First-principles data

beta-cristobalite SiO2 (space group I-42d), +3% uniaxial strain along [100], other dimensions held by r2SCAN => energy relative to the unstrained structure 3.309 meV atom⁻¹, tension-positive uniaxial stress 2.808 GPa
InAl$_{4}$Sb$_{5}$ (space group I$\bar{4}$m2), under biaxial strain of -1.6% in the (001) plane by r2SCAN => energy relative to the unstrained structure 4.173 meV atom⁻¹, half-trace of the in-plane stress tensor (compression negative) -1.394 GPa
Rb$_{2}$Li$_{2}$CaZnSe$_{4}$ (space group C222), [010]–[001] shear strain: +3.38% by PET-OMat-S+D3(BJ) (machine-learned potential) => energy relative to the unstrained structure 0.790 meV atom⁻¹, stress in shear 0.283 GPa
Na$_{2}$PtI$_{6}$ (space group R$\bar{3}$), under uniaxial strain of -3% in the [11$\bar{2}$0] direction by PET-OMat-S+D3(BJ) (machine-learned potential) => energy relative to the unstrained structure 2.022 meV atom⁻¹, tension-positive uniaxial stress -0.627 GPa
MgCu2HfTe4 (space group I-42m), -2% biaxial strain in the (001) plane by PET-OMAD-S (machine-learned potential) => energy relative to the unstrained structure 3.141 meV atom⁻¹, half-trace of the in-plane stress tensor (compression negative) -0.879 GPa
SrZrN2 (space group R-3m), +1.2% biaxial strain in the (0001) plane by MACE-MPA-0 (machine-learned potential) => energy relative to the unstrained structure 4.545 meV atom⁻¹, half-trace of the in-plane stress tensor (compression negative) 4.021 GPa
GaAlP$_{2}$ (space group P3m1), uniaxial strain ∥ [11$\bar{2}$0]: +3%, transverse dimensions constant by PBEsol => energy relative to the unstrained structure 8.406 meV atom⁻¹, tension-positive uniaxial stress 4.352 GPa
MgAl$_{2}$GeN$_{4}$ (space group I$\bar{4}$2m), under biaxial strain of -1.5% in the (100) plane by PBEsol => energy relative to the unstrained structure 4.125 meV atom⁻¹, half-trace of the in-plane stress tensor (compression negative) -4.005 GPa
Cd$_{2}$Zn$_{2}$Se$_{3}$Te (space group Pm), [001]–[010] shear strain: +4.5% by PET-OMAD-S (machine-learned potential) => energy relative to the unstrained structure 2.852 meV atom⁻¹, stress in shear 0.775 GPa
TiNH (space group F-43m), +1.5% shear strain between [001] and [110] by TPSS => energy relative to the unstrained structure -0.049 meV atom⁻¹, stress in shear -0.076 GPa
MoN2 (space group P63/mmc), -1.2% uniaxial strain along [11-20] by PBEsol => energy relative to the unstrained structure 2.091 meV atom⁻¹, tension-positive uniaxial stress -5.812 GPa
Bi$_{2}$STeCl$_{2}$ (space group P3m1), under uniaxial strain of +1% in the [0001] direction by rVV10 => energy relative to the unstrained structure 0.197 meV atom⁻¹, tension-positive uniaxial stress 0.200 GPa
NbWSiC$_{3}$ (space group P3m1), under biaxial strain of +1.6% in the (10$\bar{1}$0) plane by PET-OMat-S (machine-learned potential) => energy relative to the unstrained structure 6.795 meV atom⁻¹, half-trace of the in-plane stress tensor (compression negative) 5.654 GPa
calcium fluoride (CaF$_{2}$) (space group Fm$\bar{3}$m), [001]–[110] shear strain: +2.25% by vdW-DF => energy relative to the unstrained structure 0.663 meV atom⁻¹, stress in shear 0.649 GPa
GeSi$_{6}$C (space group P3m1), +1.5% equibiaxial strain in (0001), other strain components zero by GFN1-xTB (tight binding) => energy relative to the unstrained structure 6.427 meV atom⁻¹, half-trace of the in-plane stress tensor (compression negative) 3.539 GPa
In$_{7}$P$_{6}$Sb (space group R3m), [1$\bar{1}$00]–[11$\bar{2}$0] shear strain: +1.5% by PET-OMAD-S (machine-learned potential) => energy relative to the unstrained structure 0.509 meV atom⁻¹, stress in shear 0.415 GPa